{"compound": "BaPb2As2O8", "space_group": "P1", "system": "-2% biaxial strain in the (010) plane", "method": "SevenNet-l3i5 (machine-learned potential)", "energy relative to the unstrained cell [meV/atom]": 3.693, "mean in-plane stress, positive in tension [GPa]": -1.861}
{"compound": "wurtzite BN", "system": "-1.5% (0001) biaxial strain", "method": "DFT-PBE", "energy relative to the unstrained cell [meV/atom]": 9.876, "mean in-plane stress, positive in tension [GPa]": -16.85}
{"compound": "SnSe", "system": "freestanding sheet, strained +1% along both in-plane axes", "method": "PET-OMat-S (machine-learned potential)", "energy relative to the unstrained cell [meV/atom]": 1.401, "mean in-plane stress, positive in tension [N/m]": 0.461}
{"compound": "BiNbTe4", "space_group": "Imma", "system": "-1% (010) biaxial strain", "method": "DFT-r2SCAN", "energy relative to the unstrained cell [meV/atom]": 0.994, "mean in-plane stress, positive in tension [GPa]": -0.433}
{"compound": "MnFe3Ni4", "space_group": "I4/mmm", "system": "+1.5% uniaxial strain along [001], other dimensions held", "method": "MACE-MPA-0 (machine-learned potential)", "energy relative to the unstrained cell [meV/atom]": 2.610, "uniaxial stress, positive in tension [GPa]": 4.760}
{"compound": "SnSi2Ge3", "space_group": "Imm2", "system": "-3% uniaxial strain parallel to [010]", "method": "SevenNet-l3i5 (machine-learned potential)", "energy relative to the unstrained cell [meV/atom]": 5.597, "uniaxial stress, positive in tension [GPa]": -2.490}
{"compound": "AlN", "system": "under uniaxial strain of +1% in the [1-100] direction, other dimensions fixed", "method": "PET-OMAD-S (machine-learned potential)", "energy relative to the unstrained cell [meV/atom]": 1.185, "uniaxial stress, positive in tension [GPa]": 3.615}
{"compound": "BaSrHfSnO6", "space_group": "Pmmm", "system": "-0.8% uniaxial strain parallel to [010]", "method": "DFT-r2SCAN", "energy relative to the unstrained cell [meV/atom]": 0.709, "uniaxial stress, positive in tension [GPa]": -2.047}
{"compound": "ordered Hf0.8Ti0.2N", "space_group": "C2/m", "system": "applied [010]–[001] shear of +4.5%", "method": "PET-OMAD-S (machine-learned potential)", "energy relative to the unstrained cell [meV/atom]": 13.86, "shear stress [GPa]": 8.870}
{"compound": "ordered InP0.2As0.8", "space_group": "I-4", "system": "-1% uniaxial strain parallel to [100]", "method": "PBE+D3(BJ)", "energy relative to the unstrained cell [meV/atom]": 0.423, "uniaxial stress, positive in tension [GPa]": -0.494}
{"compound": "Ta2Nb3VN6", "space_group": "P3m1", "system": "+1% uniaxial strain parallel to [1-100]", "method": "PET-MAD-S 1.6 (machine-learned potential)", "energy relative to the unstrained cell [meV/atom]": 1.677, "uniaxial stress, positive in tension [GPa]": 4.994}
{"compound": "Na4IrO4", "space_group": "I4/m", "system": "under uniaxial strain of -3.6% in the [110] direction, other dimensions fixed", "method": "SevenNet-0 (machine-learned potential)", "energy relative to the unstrained cell [meV/atom]": 2.785, "uniaxial stress, positive in tension [GPa]": -1.877}
{"compound": "Sn3GeSi2N8", "space_group": "Pm", "system": "+1.5% biaxial strain in the (100) plane", "method": "DFT-PBE", "energy relative to the unstrained cell [meV/atom]": 3.757, "mean in-plane stress, positive in tension [GPa]": 3.039}
{"compound": "Zn4S3O", "space_group": "Cm", "system": "+1.2% (010) biaxial strain", "method": "PET-OMAD-S (machine-learned potential)", "energy relative to the unstrained cell [meV/atom]": 2.349, "mean in-plane stress, positive in tension [GPa]": 1.810}
{"compound": "Ir2PtNiSi4", "space_group": "Pm", "system": "under uniaxial strain of +4.5% in the [001] direction, other dimensions fixed", "method": "SevenNet-0 (machine-learned potential)", "energy relative to the unstrained cell [meV/atom]": 20.24, "uniaxial stress, positive in tension [GPa]": 9.773}
{"compound": "ordered Sn0.25Si0.75O2", "space_group": "C2/m", "system": "-1% (010) biaxial strain", "method": "DFT-PBEsol", "energy relative to the unstrained cell [meV/atom]": 2.845, "mean in-plane stress, positive in tension [GPa]": -4.770}